{"formula": "a regular Si-O bond near the interface of HfO2/nitrided SiO2 on Si(001)", "case": "1.4 Å into the amorphous SiO2 from interface 2, the first interface of SiO2 with HfO2, total charge 0, reaction: among the atoms of Si-O + a free H atom, a step that breaks Hf-O and Hf-O and forms Hf-O, Hf-O, Hf-O and O-H", "xc": "RPBE", "remark": "one path at one site in one model; may include a change elsewhere in the stack; not checked against measurements", "energy of the initial state relative to the neutral site alone and an isolated H atom [eV]": 0.17}
{"formula": "O vacancy in the near-interface region of SiO₂ on polar-face 4H-SiC", "case": "3.5 Å into the amorphous SiO2 from interface 1, the Si face, (0001), of 4H-SiC against SiO2, total charge 0, reaction: Si-Si + a free H atom → Si• + H-Si, or a bridge of H", "xc": "LC-ωPBE", "remark": "one path at one site in one model; the start is hardly a minimum; the reactants have a lower arrangement; not checked against measurements", "energy of the initial state relative to the neutral site alone and an isolated H atom [eV]": 0.42}